Simulation summary

Formula, Space group, Method, Result
monoclinic TlBiP2S6, P21, DFT-r2SCAN, electron effective mass m* 2.50 m_e
cubic La6Sn2ON, Fm-3m, r²SCAN+rVV10, occupation n_5d per La atom 2.0; occupied La 5d band centre relative to E_F -2.07 eV; occupation n_4f per La atom 0.2; occupied La 4f band centre relative to E_F -2.05 eV; occupation n_5s per Sn atom 1.4; occupied Sn 5s band centre relative to E_F -7.32 eV
tetragonal Nb2Co2AlBi, I-42d, DFT-r2SCAN, mean net atomic charge of Nb from Bader analysis 1.06 e; mean net atomic charge of Co from Bader analysis -1.69 e; mean net atomic charge of Al from Bader analysis 1.61 e; mean net atomic charge of Bi from Bader analysis -0.37 e
orthorhombic SrCu6Zn6, Immm, DFT-r2SCAN, Cu–Cu nearest-neighbor distance 2.44 Å; nearest-neighbour Cu–Zn distance 2.51 Å; Zn–Zn nearest-neighbor distance 2.59 Å; nearest-neighbour Sr–Zn distance 3.05 Å